Calculated properties

α-cristobalite SiO2(101) with 4.9 single silanols per nm², reaction O-AlMeCl* + OH → O-AlCl(CH2)* + H2O (hydrogen abstraction by a radical; following O-H* + AlMe2Cl → O-AlMeCl* + CH4; the grafted Al is bonded to one O and one OH of the surface), 1.63 nm² cell | HSE06-D3(BJ)//r2SCAN+rVV10 | calculated gap of the thin slab with its surface states (before the step): 6.39 eV | highest occupied level of the slab (before the step, relative to vacuum): -7.99 eV | lowest unoccupied level of the slab (before the step, relative to vacuum): -1.60 eV | calculated gap of the thin slab with its surface states (after the step, with any gaseous product gone): 3.88 eV | highest occupied level of the slab (after the step, with any gaseous product gone, relative to vacuum): -6.60 eV | lowest unoccupied level of the slab (after the step, with any gaseous product gone, relative to vacuum): -2.72 eV